Simulation summary

scandium aluminum nitride ScAlN$_{2}$ in Fd$\bar{3}$m | SevenNet-0 (machine-learned potential) | energy relative to the P4/mmm order: -81.11 meV/atom